compound	space group	theory	ΔH_f [eV atom⁻¹]
trigonal Al₆PSb₅	P3m1	PET-MAD-S 1.6 (machine-learned potential)	-0.3